Calculated properties

According to r2SCAN+rVV10, CsLaHgTe3 (Cmcm) has a centroid of the occupied Hg 5d PDOS (E_VBM = 0) of -6.78 eV, a 5s orbital population per Te atom (occupied states) of 1.8, a centroid of the occupied Te 5s PDOS (E_VBM = 0) of -10.31 eV, a 5p orbital population per Te atom (occupied states) of 4.8 and a centroid of the occupied Te 5p PDOS (E_VBM = 0) of -1.50 eV. According to r2SCAN+rVV10, Rb2MnP2S6 (P21/c) has a centroid of the occupied S 3p PDOS (E_VBM = 0) of -2.65 eV. At the r2SCAN+U+rVV10 level, Mn3GeBr8 (R-3m) shows a centroid of the occupied Br 4p PDOS (E_VBM = 0) of -2.60 eV. At the r2SCAN level, YCuZnAs2 (P3m1) shows a centroid of the occupied As 4s PDOS (E_VBM = 0) of -11.95 eV, a 4p orbital population per As atom (occupied states) of 4.3 and a centroid of the occupied As 4p PDOS (E_VBM = 0) of -3.74 eV. According to r2SCAN+rVV10, ThH2Cl2 (R-3m) has a centroid of the occupied Cl 3p PDOS (E_VBM = 0) of -2.09 eV. At the r2SCAN+rVV10 level, Cs2HgSiTe4 (I-42m) shows a centroid of the occupied Te 5s PDOS (E_VBM = 0) of -10.31 eV, a 5p orbital population per Te atom (occupied states) of 4.7 and a centroid of the occupied Te 5p PDOS (E_VBM = 0) of -1.56 eV. At the r2SCAN+rVV10 level, antimony sulfochloride (Pnma) shows a centroid of the occupied Cl 3p PDOS (E_VBM = 0) of -2.56 eV. According to r2SCAN+rVV10, CsAgPSe3 (P2_1/c) has a centroid of the occupied Se 4p PDOS (E_VBM = 0) of -2.27 eV. According to r2SCAN+rVV10, Cs2Na3TlI6 (C2/m) has a centroid of the occupied I 5p PDOS (E_VBM = 0) of -1.07 eV. According to r2SCAN+rVV10, Ag2MnP2S6 (C2/c) has a centroid of the occupied S 3p PDOS (E_VBM = 0) of -3.21 eV. According to r2SCAN+U+rVV10, TlCdVCl6 (C2/c) has a centroid of the occupied V 3d PDOS (E_VBM = 0) of -1.82 eV, a 3p orbital population per Cl atom (occupied states) of 5.5 and a centroid of the occupied Cl 3p PDOS (E_VBM = 0) of -2.35 eV. According to r2SCAN+rVV10, K4BaP2S8 (Ibam) has a centroid of the occupied S 3p PDOS (E_VBM = 0) of -1.77 eV. According to r2SCAN, Be2Sn2As3P (C2) has a centroid of the occupied As 4p PDOS (E_VBM = 0) of -2.97 eV, a 3p orbital population per P atom (occupied states) of 3.6 and a centroid of the occupied P 3p PDOS (E_VBM = 0) of -3.26 eV. According to r2SCAN+rVV10, Ba3LaInS6 (R-3c) has a centroid of the occupied In 5s PDOS (E_VBM = 0) of -5.76 eV, a 5p orbital population per In atom (occupied states) of 1.7, a 3p orbital population per S atom (occupied states) of 5.1 and a centroid of the occupied S 3p PDOS (E_VBM = 0) of -1.27 eV. At the r2SCAN+rVV10 level, TlCuTiTe3 (P21/m) shows a centroid of the occupied Ti 3d PDOS (E_VBM = 0) of -2.40 eV, a 5s orbital population per Te atom (occupied states) of 1.8, a centroid of the occupied Te 5s PDOS (E_VBM = 0) of -11.56 eV, a 5p orbital population per Te atom (occupied states) of 4.5 and a centroid of the occupied Te 5p PDOS (E_VBM = 0) of -3.07 eV. According to r2SCAN+rVV10, Cs2HfI4Br2 (C2/m) has a centroid of the occupied Br 4p PDOS (E_VBM = 0) of -1.97 eV. According to r2SCAN+rVV10, CdSbSe2Cl (C2/m) has a centroid of the occupied Se 4p PDOS (E_VBM = 0) of -2.48 eV, a 3p orbital population per Cl atom (occupied states) of 5.7 and a centroid of the occupied Cl 3p PDOS (E_VBM = 0) of -2.55 eV. At the r2SCAN+U+rVV10 level, TlMnFeCl6 (P312) shows a centroid of the occupied Fe 3d PDOS (E_VBM = 0) of -6.68 eV, a 3p orbital population per Cl atom (occupied states) of 5.5 and a centroid of the occupied Cl 3p PDOS (E_VBM = 0) of -2.61 eV. At the r2SCAN+rVV10 level, CsTlAsH (P3m1) shows a centroid of the occupied As 4s PDOS (E_VBM = 0) of -10.09 eV, a 4p orbital population per As atom (occupied states) of 3.7, a centroid of the occupied As 4p PDOS (E_VBM = 0) of -2.06 eV, a 1s orbital population per H atom (occupied states) of 1.1 and a centroid of the occupied H 1s PDOS (E_VBM = 0) of -6.36 eV. According to r2SCAN+rVV10, Sb3SeBr4Cl3 (P3m1) has a centroid of the occupied Br 4p PDOS (E_VBM = 0) of -2.19 eV, a 3p orbital population per Cl atom (occupied states) of 5.4 and a centroid of the occupied Cl 3p PDOS (E_VBM = 0) of -2.82 eV. At the r2SCAN level, LaMgPH2 (P4mm) shows a centroid of the occupied H 1s PDOS (E_VBM = 0) of -3.96 eV. At the r2SCAN+rVV10 level, Cs2NpTe3 (Cmcm) shows a centroid of the occupied Te 5s PDOS (E_VBM = 0) of -10.17 eV, a 5p orbital population per Te atom (occupied states) of 4.6 and a centroid of the occupied Te 5p PDOS (E_VBM = 0) of -1.63 eV. According to r2SCAN+rVV10, Al3AsTe3 (Cm) has a centroid of the occupied Te 5s PDOS (E_VBM = 0) of -11.57 eV, a 5p orbital population per Te atom (occupied states) of 4.4 and a centroid of the occupied Te 5p PDOS (E_VBM = 0) of -3.11 eV. According to r2SCAN, Ag2MnSiS4 (I-42m) has a centroid of the occupied S 3p PDOS (E_VBM = 0) of -3.27 eV. According to r2SCAN+rVV10, FrCuPaSe3 (Cmcm) has a centroid of the occupied Se 4p PDOS (E_VBM = 0) of -3.47 eV. At the r2SCAN+rVV10 level, indium monotelluride (C2/m) shows a centroid of the occupied Te 5p PDOS (E_VBM = 0) of -2.45 eV. According to r2SCAN+rVV10, Rb2MgU2Te6 (C2/m) has a centroid of the occupied Te 5s PDOS (E_VBM = 0) of -10.48 eV, a 5p orbital population per Te atom (occupied states) of 4.6 and a centroid of the occupied Te 5p PDOS (E_VBM = 0) of -2.08 eV. At the r2SCAN+rVV10 level, Ba2SnTe4 (P21/m) shows a centroid of the occupied Te 5s PDOS (E_VBM = 0) of -10.51 eV, a 5p orbital population per Te atom (occupied states) of 4.9 and a centroid of the occupied Te 5p PDOS (E_VBM = 0) of -1.86 eV. At the r2SCAN+rVV10 level, Rb2SrGeBr6 (P2_1/c) shows a centroid of the occupied Br 4p PDOS (E_VBM = 0) of -1.68 eV. According to r2SCAN+rVV10, K3GaTe3 (P2_1/c) has a centroid of the occupied Te 5s PDOS (E_VBM = 0) of -9.88 eV, a 5p orbital population per Te atom (occupied states) of 4.8 and a centroid of the occupied Te 5p PDOS (E_VBM = 0) of -1.15 eV. At the r2SCAN+rVV10 level, Cs4Y3ScTe8 (R-3m) shows a centroid of the occupied Te 5s PDOS (E_VBM = 0) of -10.26 eV, a 5p orbital population per Te atom (occupied states) of 4.9 and a centroid of the occupied Te 5p PDOS (E_VBM = 0) of -1.71 eV. At the r2SCAN level, CuCrHfSe4 (Imma) shows a centroid of the occupied Se 4p PDOS (E_VBM = 0) of -3.46 eV.